Computed values

r²SCAN+D3(BJ)-ATM predicts that Zr$_{2}$Ag$_{3}$ (P4/nmm, no. 129) has a density of states within about 0.2 eV of the Fermi energy of 0.596 states/eV per atom.
r²SCAN+SOC predicts that Y$_{3}$GeTe$_{2}$ (Immm, no. 71) has a density of states within about 0.2 eV of the Fermi energy of 0.321 states/eV per atom.
GGA-PBEsol gives the (0001) surface of RhCo3 (P63/mmc) (8.1 Å film) a density of states within about 0.2 eV of the Fermi energy of 1.078 states/eV per atom, a spin polarization near the Fermi level of -41.70 % and a max. atomic spin moment m$_{s}$ of 1.870 μB.
HISS predicts that Sc4Co2Cu (R-3m) has a density of states within about 0.2 eV of the Fermi energy of 0.436 states/eV per atom.
DFT-LDA predicts that a Sr$_{2}$Pd$_{2}$Ga(100) slab (Immm, no. 71) (film thickness 6.5 Å) has a density of states within about 0.2 eV of the Fermi energy of 0.603 states/eV per atom.
HSE06 hybrid DFT predicts that the (11-20) surface of ZrPdAg (P63/mmc) (9.4 Å film) has a density of states within about 0.2 eV of the Fermi energy of 0.742 states/eV per atom.
HSE06 hybrid DFT gives NiTi (Pnma) a density of states within about 0.2 eV of the Fermi energy of 0.304 states/eV per atom.
HSE06 hybrid DFT predicts that a Ni$_{2}$CuAl$_{4}$(10$\bar{1}$1) slab (R$\bar{3}$m, no. 166) (film thickness 10.4 Å) has a density of states within about 0.2 eV of the Fermi energy of 0.345 states/eV per atom.